| Compound | System | Method | Remark | Result |
|---|---|---|---|---|
| polar o-phase (Pca21) Hf$_{0.5}$Zr$_{0.5}$O$_{2}$ (010) film with 6 layers of metal ions and vacuum on both sides | polar axis c, Hf and Zr in alternate planes, 2×1 cell, bare, doped with 2 Gd for Hf and 1 O vacancy per 53 Å² cell, dopants in the outermost cation layer | PBEsol on r2SCAN+rVV10 geometries | not checked against measurements | doping reaction energy (reactant: bixbyite Gd$_{2}$O$_{3}$, by-product: monoclinic HfO$_{2}$) -0.121 eV per Gd; vacuum-level offset of the doped film minus that of the undoped film (dopant-side face relative to the opposite face) -1.63 eV |
| isolated slab of 6 cation layers cleaved from bulk Fm-3m fluorite CeO$_{2}$ parallel to (111) | 1×2 surface cell, unpassivated surfaces, 2 Gd_Ce and 1 V_O per 102 Å² supercell, dopants in the central layers of the slab | one-shot HSE06 on r2SCAN+rVV10 orbitals and geometries | not checked against measurements | solution energy (taking up bixbyite Gd2O3 and giving off fluorite CeO2) 0.279 eV per Gd |
| free-standing (001) slab of antipolar orthorhombic (Pbca) ZrO$_{2}$ with 6 cation layers | indices based on a 10.1 × 5.3 × 5.1 Å unit cell, no adsorbates, 2 Gd_Zr + 1 V_O per 53 Å² cell, dopants at the slab center | r2SCAN+rVV10 | not checked against measurements; the doped film is only metastable; includes a rearrangement of a face | doping reaction energy (reactant: bixbyite Gd$_{2}$O$_{3}$, by-product: monoclinic ZrO$_{2}$) 0.314 eV per Gd; absolute change in vacuum-level offset upon doping 0.43 eV |